{"formula": "c-Si", "case": "Ni_Si, charge -2, spin 1, about C3v symmetry, nucleus: Ni with 4 Si at 2.25 to 2.26 Å, part of the defect and with the most spin", "xc": "r²SCAN on HSE06 geometries", "remark": "not checked against measurements", "quadrupole coupling eQVzz/h of ⁶¹Ni [MHz]": -33.7}